DFT results

Within hybrid DFT (HSE06), TiV2NbO8 (C2/m, #12) (ε_biax = +1% in the (010) plane) is found to have a highest spin magnetic moment among all atomic sites of 1.213 Bohr magnetons.
MgCo2V2O8 (C2/m) was studied in DFT (r2SCAN), where its highest spin magnetic moment among all atomic sites equals 2.670 Bohr magnetons.
NiMn (P4/mmm, #123) (+1.5% strain applied along the [001] axis) was studied in DFT (PBEsol), where its highest spin magnetic moment among all atomic sites equals 2.673 Bohr magnetons, its E_strained − E_unstrained equals 1.375 meV/atom and its uniaxial stress (tension positive) equals 2.899 GPa.
RbNa2MnF5 (P4/mbm, #127) was studied in PBE+U, where its highest spin magnetic moment among all atomic sites equals 4.610 Bohr magnetons.